Ga2Al2As3Sb in C2, -3% biaxial strain in the (001) plane / HSE (remark: without LO-TO splitting) / highest optical phonon frequency at Γ 378 cm-1